Simulation summary

PBEsol on HSE06 geometries predicts that Cl on C's site in C (space group Fd-3m) (charge 0, spin 3/2, about C2v symmetry, nucleus: Cl with 4 C at 1.72 to 2.05 Å, part of the defect, 2.05 Å from the atom with the most spin) (remark: the ground state is unsure; the isotropic part lacks core polarization; in a test radical the isotropic part was over 25% off the all-electron value) has an isotropic hyperfine parameter A_iso of chlorine-35 of 342 MHz and a b(³⁵Cl) (with A∥ = a + 2b) of -13.9 MHz.
DD-PBE0 on HSE06 geometries predicts that Cl on O's site next to a vacancy of O in alpha-Al2O3 (space group R-3c) (charge 0, spin 1/2, about C1 symmetry, nucleus: Cl with 4 Al at 2.17 to 2.33 Å, part of the defect, 2.27 Å from the atom with the most spin) (remark: the isotropic part lacks core polarization) has an isotropic hyperfine parameter A_iso of chlorine-35 of 15.8 MHz and a b(³⁵Cl) (with A∥ = a + 2b) of 0.97 MHz.